Computed values

amorphous SiO₂ slab bearing 4.1 OH per square nanometer of surface, band of the Si-O stretch of OH bonded to Si (mixed with the antisymmetric Si-O stretch of O bonded to two Si; the lower in wavenumber of 2 such; one mode per cell) at the reacting site after the step O-H* + O-Si(nPr)Cl2* → (O)2Si(nPr)Cl* + HCl (earlier: Si(nPr)Cl3 binds at O-H and loses Cl as HCl), 1.5 nm² per periodic cell; r2SCAN+rVV10 (remark: such values missed their lab check in r2SCAN+rVV10; one small patch, and a learned potential made the glass; the product may have lower forms); harmonic frequency: 981 cm-1; vibrational wavenumber in the harmonic approximation with hydrogen exchanged for deuterium: 962 cm-1